compound & space group & theory & remark & energy relative to the composition-weighted average of W$_{3}$MoS$_{5}$Se$_{3}$ and W$_{3}$MoS$_{5}$Te$_{3}$ in their Pm forms [meV atom⁻¹] \\
\hline
monoclinic W$_{3}$MoS$_{5}$Te$_{2}$Se & Pm & HSEsol & doubtful: it includes the strain energy of another functional's geometry & 5.550 \\